Ag2HgSnSTe3 (Cm); DFT-PBEsol (remark: without LO-TO splitting); highest phonon wavenumber at q = 0 (without LO–TO splitting) 289 cm^-1
tetragonal Cr-Pt-Au compound Cr2PtAu5 (I4/mmm, no. 139); DFT (r2SCAN) (remark: without LO-TO splitting); highest phonon wavenumber at q = 0 (without LO–TO splitting) 197 cm^-1